Simulation summary

Pca2₁ HfO2 with 6.25% Ce on the cation sites, single-domain (111) epitaxial film at +1% in-plane biaxial strain, single Hf30Ce2O64 SQS, 1 ∥ long axis, 3 ∥ polarization defined relative to the fluorite phase; r2SCAN+rVV10 (remark: not checked against measurements); e33: -1.39 C m⁻²; e31: -1.87 C m⁻²; e32: -1.49 C m⁻²; e15: -0.27 C m⁻²; e24: 0.63 C m⁻²
gaseous RhF6⁻, anion of: rhodium hexafluoride; ωB97M-V//ωB97X-D3(BJ); spin degeneracy of the electronic ground state: 3
gaseous Mo(NtBu)(NMe2)2, name: (tert-butylimido)bis(dimethylamido)molybdenum; PBE0-D3(BJ)//ωB97X-D3(BJ) (remark: not checked against measurements; a ground state's spin is unsure); VIE: 5.39 eV; adiabatic IP: 5.40 eV; EA (adiabatic): 0.61 eV
bare Rh(111), N atom (in C2H6N; bonded to 2 C, and to 2 Rh of the surface) of reacted Sn(NMe2)4 (split into C6H18N3Sn (on Rh) and C2H6N (on Rh)), coverage 1.01 per nm²; r2SCAN ΔSCF on r2SCAN+rVV10 geometries (remark: not checked against measurements; other products may be lower); Fermi-referenced nitrogen 1s binding energy plus the adsorbate-free surface's work function, minus the 1s binding energy of nitrogen bonded to 2 C and Sn in gaseous Sn(NMe2)4: 0.19 eV; initial-state contribution to the N 1s core-level shift relative to N bonded to 2 C and Sn in gas-phase Sn(NMe2)4, after adding the work function of the adsorbate-free surface: 3.01 eV; final-state (screening) part of the N 1s shift (relative to N bonded to 2 C and Sn in gaseous Sn(NMe2)4, after adding the adsorbate-free surface's work function): -2.82 eV
amorphous Si3N4 with 4.3 NH2 and 4.3 NH per nm², reaction benzaldehyde → C7H6O* (in which the surface's Si-N bond parts), 1.16 nm² cell, gas at 10 Pa; transition-state theory on rev-vdW-DF2//r2SCAN+rVV10 (remark: this method missed its lab check on sticking probabilities; its edge-sharing tetrahedra may be unusually reactive; one patch of a glass that a learned potential made; the product can fall back, so it assumes a further step that takes 1 s; the slab has a lower form); log10 of the net rate per site in s⁻¹ at 150 °C, ignoring competing reactions: -7.7; log10 of the net rate per site in s⁻¹ at 250 °C, ignoring competing reactions: -6.7; log10 of the net rate per site in s⁻¹ at 350 °C, ignoring competing reactions: -7.0; log10 of the net rate per site in s⁻¹ at 450 °C, ignoring competing reactions: -8.2
anatase-phase TiO2 in which 1 Al and 1 Ta replace Ti atoms in a cell of 16 formula units, lowest-energy ordering found, stress-free Pmm2 structure, ideal anatase setting with a ≤ b; LDA (remark: not checked against measurements); lattice constant a: 3.742 Å; length of lattice vector b: 3.743 Å; cell length c: 9.481 Å; volume per formula unit: 33.20 Å3
anosovite-type tantalum(V) nitride, point defect Co_i; HSE06 (remark: a lower state may be missing; a further charge may be stable; this method missed its lab check); most positive stable charge state: 2 e; lowest stable net charge: 0.00 e
clean Si(001)-2×1, reaction H2O(g) → OH* + H* (dissociative adsorption) at the two atoms of one dimer (bare Ge and bare Ge), 2.36 nm² cell; transition-state theory on RPBE//r2SCAN+rVV10 (remark: r2SCAN+rVV10 missed its lab check on barriers); base-10 logarithm of the per-site rate (s⁻¹, per free site) of barrier crossing from the gas at 1 Torr and 400 °C: -2.5; base-10 logarithm of the per-site rate (s⁻¹, per free site) of barrier crossing from the gas at 1 Torr and 600 °C: -1.4; base-10 logarithm of the per-site rate (s⁻¹, per free site) of barrier crossing from the gas at 1 Torr and 800 °C: -0.7; base-10 logarithm of the per-site rate (s⁻¹, per free site) of barrier crossing from the gas at 1 Torr and 1000 °C: -0.1
alpha-alumina [R-3c, rhombohedral], C_Al–C_Al, charge -4, C1 symmetry, atom: one of the defect's two C, with 1 C and 2 O as neighbours; r2SCAN; highest local vibrational mode (LVM) frequency with only this atom allowed to move: 1439 cm^-1; middle principal Einstein frequency of the atom with the rest of the lattice held fixed: 951 cm^-1; lowest vibrational wavenumber from the single-atom partial Hessian (all other atoms frozen): 526 cm^-1
interstitially incorporated O2 molecule in amorphous indium-gallium oxide (In:Ga molar ratio of 1:1), void-adjacent site where it sits as triplet O2 in charge state 0, one O not bonded to any metal, the other bonded to In at 2.44 Å; HSE06 (relaxed in HSE06) (remark: a learned potential made the glass; not checked against measurements, and a related check on crystals missed; one site in one model); U_eff: 0.59 eV
LaNiSi [I41md, tetragonal], crystal structure from r2SCAN; PBEsol; a-axis ρ₀λ figure of merit in the constant-mean-free-path approximation: 17.8 ×10⁻¹⁶ Ω m²; c-axis ρ₀λ figure of merit in the constant-mean-free-path approximation: 33.8 ×10⁻¹⁶ Ω m²; resistivity scaling figure of merit ρλ (constant-λ approximation, from orientation-averaged σ): 21.1 ×10⁻¹⁶ Ω m²
P42/nmc ZrO2 with 6.25 cation% Ge layered plane by plane into adjacent cation planes normal to the polar phase's c-axis, relaxed lattice, Zr30Ge2O64 simulation cell; r2SCAN+rVV10 (remark: not checked against measurements); Hill average of the bulk modulus, K_H: 193 GPa; modulus of rigidity (Hill average): 71 GPa